Task: estimate the TASK result for an Al<sub>Rh</sub> center in CuRhF<sub>6</sub> (R-3) (1-in-4 replacement).
Answer: total spin moment per cell 8 μ_B and maximum local spin moment 0.980 μ_B

Q: What does SevenNet-l3i5 (machine-learned potential) give for RuPb<sub>2</sub> (I4/mcm)?
A: The elastic stiffness c44 is 13.60 GPa, the frequency of the highest optical mode at Γ in the computed cell is 161.8 1/cm, the VRH Poisson's ratio is 0.407, the longitudinal sound velocity v<sub>l</sub> (polycrystalline) is 2.893 km s⁻¹, the isotropic aggregate V<sub>S</sub> is 1.143 km s⁻¹ and the θ<sub>D</sub> from elastic constants is 136.3 K.